{"formula": "MgZnSnO4", "sg": "Imma", "xc": "HSE06+BSE", "refractive index at 589 nm with excitons": 1.954}